formula, space group, system, theory, remark, result
hexagonal tantalum disilicide (TaSi2), P6_222, "free-standing [2-1-10] nanowire (d = 0.83 nm), 18 atoms per repeat, as Ta6Si12, 300 K, current along the wire", PBEsol + non-self-consistent spin-orbit coupling on rescaled r2SCAN geometries, not checked against measurements; partly reconstructed from the ideal cut; very sensitive to the Fermi level, "Sharvin conductance 2.78 G₀; ballistic conductance per unit area 0.398 ×10¹⁵ S/m²; bulk-normalized ballistic conductance per area 1.07; relative conductivity σ/σ_bulk (constant-τ approximation, same τ for both) 1.09"
tetragonal zirconium trialuminide (Al3Zr), I4/mmm, "free-standing [110] nanowire (d = 0.79 nm), D023 structure, 16 atoms per repeat, as Al12Zr4, 300 K, current along the wire", PBEsol + non-self-consistent spin-orbit coupling on rescaled r2SCAN geometries, "not checked against measurements; very sensitive to the Fermi level; run without spin, though it may be magnetic", "Sharvin conductance 2.50 G₀; ballistic conductance per unit area 0.399 ×10¹⁵ S/m²; bulk-normalized ballistic conductance per area 0.920; relative conductivity σ/σ_bulk (constant-τ approximation, same τ for both) 0.353"
cubic OsAl, Pm-3m, "free-standing [111] nanowire (d = 0.45 nm), 6 atoms per repeat, as Al3Os3, 300 K, current along the wire", PBEsol on rescaled r2SCAN geometries, not checked against measurements, "Sharvin conductance 4.00 G₀; ballistic conductance per unit area 1.99 ×10¹⁵ S/m²; bulk-normalized ballistic conductance per area 1.43; relative conductivity σ/σ_bulk (constant-τ approximation, same τ for both) 1.25"
CoAl, Pm-3m, "free-standing 1.74 nm diameter [110] nanowire, 84 atoms per repeat, as Al42Co42, 300 K, current along the wire", PBEsol, not checked against measurements, "Sharvin conductance 8.79 G₀; ballistic conductance per unit area 0.288 ×10¹⁵ S/m²; bulk-normalized ballistic conductance per area 0.660; relative conductivity σ/σ_bulk (constant-τ approximation, same τ for both) 0.214; majority-spin ballistic conductance fraction G_maj/(G_maj + G_min) 51 %"
tetragonal Al3Hf, I4/mmm, "free-standing [100] nanowire (d = 1.15 nm), D022 structure, 24 atoms per repeat, as Al18Hf6, 300 K, current along the wire", PBEsol + non-self-consistent spin-orbit coupling on rescaled r2SCAN geometries, not checked against measurements; partly reconstructed from the ideal cut, G_ball (ΔE_F = -0.2 eV) 3.73 G₀; G_ball (ΔE_F = -0.1 eV) 3.99 G₀; G_ball (ΔE_F = +0.1 eV) 5.90 G₀; G_ball (ΔE_F = +0.2 eV) 4.26 G₀
ZrSi2, Cmcm, "free-standing 0.59 nm diameter [100] nanowire, 6 atoms per repeat, as Zr2Si4, 300 K, current along the wire", r²SCAN, "not checked against measurements; magnetic here, unlike the bulk, perhaps spuriously", G_ball (ΔE_F = -0.2 eV) 4.08 G₀; G_ball (ΔE_F = -0.1 eV) 1.93 G₀; G_ball (ΔE_F = +0.1 eV) 2.11 G₀; G_ball (ΔE_F = +0.2 eV) 1.09 G₀
orthorhombic titanium monosilicide (TiSi), Pnma, "free-standing [001] nanowire (d = 0.82 nm), 18 atoms per repeat, as Ti9Si9, 300 K, current along the wire", r²SCAN, "not checked against measurements; magnetic here, unlike the bulk, perhaps spuriously; another spin state competes; another spin state is nearly tied, and may conduct very differently; very sensitive to the Fermi level; a lower magnetic state may have been missed", G_ball (ΔE_F = -0.2 eV) 1.83 G₀; G_ball (ΔE_F = -0.1 eV) 2.42 G₀; G_ball (ΔE_F = +0.2 eV) 2.36 G₀
cubic osmium monosilicide (OsSi), Pm-3m, "free-standing [100] nanowire (d = 1.52 nm), 42 atoms per repeat, as Os21Si21, 300 K, current along the wire", RPBE on rescaled r2SCAN geometries, not checked against measurements, "Sharvin conductance 14.6 G₀; ballistic conductance per unit area 0.610 ×10¹⁵ S/m²; bulk-normalized ballistic conductance per area 1.34; relative conductivity σ/σ_bulk (constant-τ approximation, same τ for both) 0.579"
orthorhombic platinum silicide (PtSi), Pnma, "free-standing [010] nanowire (d = 1.35 nm), 34 atoms per repeat, as Pt17Si17, 300 K, current along the wire", r²SCAN, not checked against measurements, "Sharvin conductance 8.98 G₀; ballistic conductance per unit area 0.490 ×10¹⁵ S/m²; bulk-normalized ballistic conductance per area 1.14; relative conductivity σ/σ_bulk (constant-τ approximation, same τ for both) 0.738"
tetragonal diplatinum silicide (Pt2Si), I4/mmm, "free-standing [100] nanowire (d = 1.09 nm), 24 atoms per repeat, as Pt16Si8, 300 K, current along the wire", PBEsol on rescaled r2SCAN geometries, not checked against measurements, "Sharvin conductance 8.32 G₀; ballistic conductance per unit area 0.690 ×10¹⁵ S/m²; bulk-normalized ballistic conductance per area 1.38; relative conductivity σ/σ_bulk (constant-τ approximation, same τ for both) 0.682"
hexagonal molybdenum phosphide (MoP), P-6m2, "free-standing [0001] nanowire (d = 2.05 nm), 73 atoms per repeat, as Mo37P36, 300 K, current along the wire", PBEsol on rescaled r2SCAN geometries, "not checked against measurements; functionals differ widely on its moments; its moments gain little, and may vanish with more k-points", G_ball (ΔE_F = -0.2 eV) 21.7 G₀; G_ball (ΔE_F = -0.1 eV) 17.6 G₀; G_ball (ΔE_F = +0.1 eV) 20.3 G₀; G_ball (ΔE_F = +0.2 eV) 18.5 G₀
cubic PtAl, P2_13, "free-standing [100] nanowire (d = 2.1 nm), 116 atoms per repeat, as Al58Pt58, 300 K, current along the wire", RPBE on rescaled r2SCAN geometries, not checked against measurements; the k-mesh may miscount a channel, G_ball (ΔE_F = -0.2 eV) 8.91 G₀; G_ball (ΔE_F = -0.1 eV) 8.48 G₀; G_ball (ΔE_F = +0.1 eV) 5.72 G₀; G_ball (ΔE_F = +0.2 eV) 6.14 G₀
orthorhombic iridium monosilicide (IrSi), Pnma, "free-standing [010] nanowire (d = 1.05 nm), 20 atoms per repeat, as Ir10Si10, 300 K, current along the wire", PBEsol on rescaled r2SCAN geometries, "not checked against measurements; functionals differ widely on its moments; its moments gain little, and may vanish with more k-points", "Sharvin conductance 5.47 G₀; ballistic conductance per unit area 0.490 ×10¹⁵ S/m²; bulk-normalized ballistic conductance per area 0.707; relative conductivity σ/σ_bulk (constant-τ approximation, same τ for both) 0.308"
cubic iridium (Ir), Fm-3m, "free-standing [100] nanowire (d = 2.04 nm), 88 atoms per repeat, 300 K, current along the wire", r²SCAN, not checked against measurements, "Sharvin conductance 37.1 G₀; ballistic conductance per unit area 0.881 ×10¹⁵ S/m²; bulk-normalized ballistic conductance per area 0.435; relative conductivity σ/σ_bulk (constant-τ approximation, same τ for both) 0.167"
cubic tantalum mononitride (TaN), Fm-3m, "free-standing [100] nanowire (d = 0.61 nm), 12 atoms per repeat, as Ta6N6, 300 K, current along the wire", PBEsol on rescaled r2SCAN geometries, not checked against measurements; partly reconstructed from the ideal cut, "Sharvin conductance 4.18 G₀; ballistic conductance per unit area 1.13 ×10¹⁵ S/m²; bulk-normalized ballistic conductance per area 0.752; relative conductivity σ/σ_bulk (constant-τ approximation, same τ for both) 0.636"
orthorhombic palladium monosilicide (PdSi), Pnma, "free-standing [100] nanowire (d = 0.64 nm), 12 atoms per repeat, as Pd6Si6, 300 K, current along the wire", PBEsol + non-self-consistent spin-orbit coupling on rescaled r2SCAN geometries, not checked against measurements; very sensitive to the Fermi level, "Sharvin conductance 1.12 G₀; ballistic conductance per unit area 0.276 ×10¹⁵ S/m²; bulk-normalized ballistic conductance per area 0.460; relative conductivity σ/σ_bulk (constant-τ approximation, same τ for both) 0.130"
tetragonal niobium arsenide (NbAs), I4_1md, "free-standing [100] nanowire (d = 1.65 nm), 42 atoms per repeat, as Nb21As21, 300 K, current along the wire", r²SCAN, "not checked against measurements; partly reconstructed from the ideal cut; magnetic here, unlike the bulk, perhaps spuriously; its moments gain little, and may vanish with more k-points", G_ball (ΔE_F = -0.2 eV) 6.07 G₀; G_ball (ΔE_F = -0.1 eV) 6.11 G₀; G_ball (ΔE_F = +0.1 eV) 5.48 G₀; G_ball (ΔE_F = +0.2 eV) 5.13 G₀
trigonal Pt2Al3, P-3m1, "free-standing [2-1-10] nanowire (d = 0.49 nm), 5 atoms per repeat, as Al3Pt2, 300 K, current along the wire", PBEsol + non-self-consistent spin-orbit coupling on rescaled r2SCAN geometries, not checked against measurements; partly reconstructed from the ideal cut, "Sharvin conductance 3.00 G₀; ballistic conductance per unit area 1.23 ×10¹⁵ S/m²; bulk-normalized ballistic conductance per area 2.58; relative conductivity σ/σ_bulk (constant-τ approximation, same τ for both) 2.75"
hexagonal titanium (Ti), P6_3/mmc, "free-standing [2-1-10] nanowire (d = 0.61 nm), 5 atoms per repeat, 300 K, current along the wire", r²SCAN, "not checked against measurements; partly reconstructed from the ideal cut; magnetic here, unlike the bulk, perhaps spuriously; a lower magnetic state may have been missed", "Sharvin conductance 2.89 G₀; ballistic conductance per unit area 0.759 ×10¹⁵ S/m²; bulk-normalized ballistic conductance per area 1.24; relative conductivity σ/σ_bulk (constant-τ approximation, same τ for both) 1.36; majority-spin ballistic conductance fraction G_maj/(G_maj + G_min) 36 %"
hexagonal niobium disilicide (NbSi2), P6_222, "free-standing [2-1-10] nanowire (d = 1.18 nm), 36 atoms per repeat, as Nb12Si24, 300 K, current along the wire", r²SCAN, "not checked against measurements; partly reconstructed from the ideal cut; magnetic here, unlike the bulk, perhaps spuriously; functionals differ widely on its moments; its moments gain little, and may vanish with more k-points", G_ball (ΔE_F = -0.2 eV) 1.99 G₀; G_ball (ΔE_F = -0.1 eV) 1.90 G₀; G_ball (ΔE_F = +0.1 eV) 2.72 G₀; G_ball (ΔE_F = +0.2 eV) 2.10 G₀
cubic gold (Au), Fm-3m, "free-standing [110] nanowire (d = 2.3 nm), 69 atoms per repeat, 300 K, current along the wire", PBEsol on rescaled r2SCAN geometries, not checked against measurements, "Sharvin conductance 48.4 G₀; ballistic conductance per unit area 0.923 ×10¹⁵ S/m²; bulk-normalized ballistic conductance per area 1.00; relative conductivity σ/σ_bulk (constant-τ approximation, same τ for both) 0.857"
TiSi2, Cmcm, "free-standing 1.47 nm diameter [100] nanowire, 42 atoms per repeat, as Ti14Si28, 300 K, current along the wire", RPBE on rescaled r2SCAN geometries, "not checked against measurements; functionals differ widely on its moments; its moments gain little, and may vanish with more k-points", G_ball (ΔE_F = -0.2 eV) 7.40 G₀; G_ball (ΔE_F = -0.1 eV) 6.98 G₀; G_ball (ΔE_F = +0.1 eV) 5.81 G₀; G_ball (ΔE_F = +0.2 eV) 5.86 G₀
tetragonal ditungsten nitride (W2N), I4_1/amd, "free-standing [100] nanowire (d = 0.93 nm), 24 atoms per repeat, as W16N8, 300 K, current along the wire", RPBE on rescaled r2SCAN geometries, not checked against measurements, G_ball (ΔE_F = -0.2 eV) 4.78 G₀; G_ball (ΔE_F = -0.1 eV) 4.05 G₀; G_ball (ΔE_F = +0.1 eV) 5.04 G₀; G_ball (ΔE_F = +0.2 eV) 5.11 G₀
orthorhombic dinickel silicide (Ni2Si), Pnma, "free-standing [010] nanowire (d = 1.05 nm), 30 atoms per repeat, as Ni20Si10, 300 K, current along the wire", RPBE on rescaled r2SCAN geometries, "not checked against measurements; functionals differ widely on its moments; its moments gain little, and may vanish with more k-points", G_ball (ΔE_F = -0.2 eV) 6.14 G₀; G_ball (ΔE_F = -0.1 eV) 6.80 G₀; G_ball (ΔE_F = +0.1 eV) 6.16 G₀; G_ball (ΔE_F = +0.2 eV) 8.11 G₀
TiAl, P4/mmm, "free-standing 1.14 nm diameter [110] nanowire, indices of the four-atom cell, 18 atoms per repeat, as Al9Ti9, 300 K, current along the wire", RPBE on rescaled r2SCAN geometries, not checked against measurements, G_ball (ΔE_F = -0.2 eV) 7.48 G₀; G_ball (ΔE_F = -0.1 eV) 8.07 G₀; G_ball (ΔE_F = +0.1 eV) 5.76 G₀; G_ball (ΔE_F = +0.2 eV) 5.31 G₀
trigonal Cu2Al3, P-3m1, "free-standing [2-1-10] nanowire (d = 1.06 nm), 25 atoms per repeat, as Al15Cu10, 300 K, current along the wire", PBEsol on rescaled r2SCAN geometries, "not checked against measurements; run without spin, though it may be magnetic", G_ball (ΔE_F = -0.2 eV) 7.38 G₀; G_ball (ΔE_F = -0.1 eV) 7.62 G₀; G_ball (ΔE_F = +0.1 eV) 8.13 G₀; G_ball (ΔE_F = +0.2 eV) 7.74 G₀